{"formula": "Al0.5Ga0.5N(0001) otherwise covered with H", "case": "reaction NH2* + H* → NH3(g) (recombinative desorption) at two neighbouring top atoms (Ga-NH2 and Ga-H), H on three of every four top atoms, 1.02 nm² cell", "xc": "RPBE//r2SCAN+rVV10", "remark": "r2SCAN+rVV10 missed its lab check on barriers; one random arrangement of the alloy; the surface rearranged as it relaxed", "Ea from the initial state of the path [eV]": 1.65, "backward activation energy from the adsorbed product complex [eV]": 0.56, "overall energy barrier including desorption (largest rise from any state to a subsequent one) [eV]": 2.39}
{"formula": "amorphous indium gallium oxide with an atomic In:Ga ratio of 1:5", "case": "O atom (bonded to 3 Ga; 3.00 Å from the defect) at an O vacancy holding two H (charge 0; as two H on metals; the missing O was bonded to 1 In and 2 Ga; nearest metals Ga at 2.0 Å, In at 2.0 Å, Ga at 2.4 Å, Ga at 3.0 Å and Ga at 3.2 Å)", "xc": "DFT-r2SCAN", "remark": "such values missed their lab check; a learned potential made the glass", "NQCC C_Q for ¹⁷O [MHz]": 5.48, "EFG asymmetry parameter η": 0.40}
{"formula": "alpha-quartz SiO2", "sg": "P3221", "case": "Zr on Si's site next to a vacancy of Si, net spin 1 μB at charge +1 and 0 μB at charge 0", "xc": "DD-r2SCAN + one-dimensional multiphonon theory with HSE06 coupling", "remark": "from an extrapolated curve; such values missed their lab check badly, and real capture can be far faster", "hole-capture cross section of the 0 charge state at 300 K, direct multiphonon process [cm²]": 4.5e-16}
{"formula": "fluorine-terminated bixbyite-type Y2O3(111) with a F surface density of 3.1 nm⁻²", "case": "reaction Y* + 3 F* + 3 CH3OH(g) → Y vacancy + Y(OCH3)3(g) + 3 HF(g) at a top Y atom (originally bonded to 3 O and 3 F), 1.94 nm² surface cell", "xc": "ωB97M-V//r2SCAN+rVV10", "remark": "r2SCAN+rVV10 missed its lab check on which materials etch", "overall reaction energy per atom removed [eV]": 10.74}
{"formula": "acid ionization of [Fe(C3H2O4)(H2O)4] to [Fe(C3H2O4)(OH)(H2O)2]⁻ and H⁺ with loss of H2O in aqueous solution", "case": "ligand, in any protonation state: malonate", "xc": "ωB97M-V/SMD//B3LYP-D4 with no outer waters and a literature proton hydration energy", "remark": "this method missed its lab check; the method's mean absolute error on like measurements is 4.1 log units", "pK_a at 25 °C": 8.4, "standard Gibbs free energy of reaction at 25 °C [kJ mol⁻¹]": 47.7}
{"formula": "gaseous PtCl2(CO)2", "case": "name: dicarbonyldichloroplatinum", "xc": "G0W0@ωB97X-D3(BJ)//ωB97X-D3(BJ)", "remark": "not checked against measurements", "ionization energy of occupied level 1, counted from the highest, degenerate levels grouped [eV]": 10.3, "ionization energy of occupied level 2, counted from the highest, degenerate levels grouped [eV]": 10.5, "ionization energy of occupied level 3, counted from the highest, degenerate levels grouped [eV]": 10.6, "ionization energy of occupied level 4, counted from the highest, degenerate levels grouped [eV]": 10.8, "ionization energy of occupied level 5, counted from the highest, degenerate levels grouped [eV]": 11.2, "ionization energy of occupied level 6, counted from the highest, degenerate levels grouped [eV]": 12.6}
{"formula": "reaction Ir(MeCp)(cod)* → Ir(cod)* + (MeCp)* on Ir(211) precovered with 7.7 CO per nm²", "case": "1.82 nm² cell, cod: 1,5-cyclooctadiene", "xc": "rev-vdW-DF2", "remark": "this method missed its lab check on clean surfaces' barriers; no saddle, and the path may rise further", "energy of the highest point on the proposed path relative to the adsorbed reactant [eV]": 0.97, "apparent barrier along the proposed path, referenced to the gas-phase reactant [eV]": -0.40}
{"formula": "zinc-blende indium(III) phosphide", "case": "vacancy-mediated S diffusion on the P sublattice, path: the lowest for long-range travel, charge +2", "xc": "DFT-HSE06", "remark": "the pair may not be bound", "migration energy [eV]": 2.37}
{"formula": "wurtzite aluminum nitride", "case": "substitutional Li on the Al site, charge -1, spin 1/2, about C3v symmetry, nucleus: N with 3 Al at 1.89 Å and 1 Li at 2.37 Å, with the most spin", "xc": "DD-PBE0 on HSE06 geometries", "a_iso(¹⁴N) [MHz]": 22.0, "dipolar hyperfine coupling T of ¹⁴N (A∥ = A_iso + 2T) [MHz]": 34.6, "CQ(¹⁴N) [MHz]": 5.34, "net spin within the atom's Voronoi cell [electrons]": 0.738}
{"formula": "amorphous indium zinc oxide with an atomic In:Zn ratio of 1:2", "case": "O atom (bonded to 2 In and 1 Zn; 1.52 Å from the defect) at interstitial H (charge -1; as a hydroxyl; nearest metals Zn at 2.3 Å, Zn at 2.5 Å, In at 2.6 Å, In at 2.6 Å and In at 2.8 Å)", "xc": "DFT-r2SCAN", "remark": "such values missed their lab check; a learned potential made the glass; it may ionize in a larger cell; metals trap two of the electrons, and in HSE06 such forms are almost never as stable as charge +1; includes a lasting rearrangement of the glass", "NQCC C_Q for ¹⁷O [MHz]": 3.09, "EFG asymmetry parameter η": 0.66}
{"formula": "reaction MoO2Br2* → MoO2Br* + Br* on Si-terminated tetragonal MoSi2(112) precovered with 6.5 CH3 per nm²", "case": "surface cell area 1.24 nm²", "xc": "RPBE//rev-vdW-DF2", "remark": "the surface itself rearranges; the layer rearranges into a higher form than its reference, and a lower one may exist; it may split as it lands; the layer has a lower arrangement that the search missed; the saddle has no imaginary mode on a rigid slab; may include a further rebuilding of the surface; the reactant is unbound in this method, so this means little", "barrier height from the adsorbed reactant to the transition state [eV]": 0.41}
{"formula": "aqueous-phase rupture of the Si–O linkage in Si(OSiH3)(OH)2-OH, a cluster mimicking SiO2, by HF2⁻ in the presence of NH4⁺", "case": "associative route in 1 M pre-associated etchant with 3 extra explicit solvent waters", "xc": "ωB97M-V/SMD//B3LYP-D4", "remark": "this method missed its lab check", "G_rel of the reactant complex (RC) at 25 °C, with the infinitely separated reactants set to zero [kJ mol⁻¹]": 13.8, "Gibbs free energy of the first transition state (Si-F bond formation and H transfer) relative to the separated reactants at 25 °C [kJ mol⁻¹]": 46.2, "G_rel of the 1st intermediate (adduct, T = 25 °C, referenced to separated reactants) [kJ mol⁻¹]": 30.6, "Gibbs energy ΔG of the 2nd intermediate (addition complex) relative to the infinitely separated reactants at 25 °C [kJ mol⁻¹]": 23.0, "Gibbs free energy change for forming the third intermediate (adduct) from the isolated reactants at 25 °C [kJ mol⁻¹]": 27.0, "ΔG(separated reactants → Si-O cleavage TS3) at 25 °C [kJ mol⁻¹]": 29.8}